Task: estimate the rev-vdW-DF2 result for the band of the O-H stretch of hydrogen-bonded OH bonded to Si (the lower in wavenumber of 2 such; one mode per cell) at the reacting site before the step O-H* + Si(nPr)(OMe)3 → O-Si(OMe)3* + C3H8 on a-SiO2 surface at a coverage of 4.1 OH/nm² (1.5 nm² surface cell) (remark: one small patch, and a learned potential made the glass).
Answer: bond length averaged over the stretching bonds 0.992 Å